Q: What does r2SCAN with semicore states give for a Ga atom (bonded to 4 O at 1.79 to 1.89 Å) in low-density amorphous InGaZnO4 (5.24 g/cm³) (quenched sample no. 8, free of defects) (remark: such values missed their lab check; a learned potential made the glass)?
A: The quadrupole coupling C_Q of ⁷¹Ga is 20.0 MHz.